DFT results

1. barium calcium mercury arsenide BaCaHgAs2 (I-4m2): r²SCAN+rVV10 formation energy from the elements -1.01 eV/atom
2. cobalt oxide Co5O8 (C2): r²SCAN+U formation energy from the elements -1.08 eV/atom
3. LuVB4 (Cmmm): PBE formation energy from the elements -0.73 eV/atom
4. La2TiO5 (P21/m): r²SCAN formation energy from the elements -3.64 eV/atom
5. Mn2NI (Pna2_1): r²SCAN+rVV10 formation energy from the elements -0.52 eV/atom
6. Ti3Pd3SiP2 (P-62m): r²SCAN formation energy from the elements -0.95 eV/atom
7. iron oxide Fe4O5 (Cmcm): r²SCAN formation energy from the elements -1.50 eV/atom
8. osmium beryllium silicide OsBeSi (I4mm): PBE formation energy from the elements -0.48 eV/atom
9. Tb-Pt-Al compound TbPt2Al (Pnma): PBE formation energy from the elements -1.15 eV/atom
10. La-Zn-Al compound LaZnAl3 (I4mm): r²SCAN formation energy from the elements -0.47 eV/atom
11. MnVF4 (P2): r²SCAN+U formation energy from the elements -2.95 eV/atom
12. SrCuTeF (P4/nmm): r²SCANh formation energy from the elements -2.18 eV/atom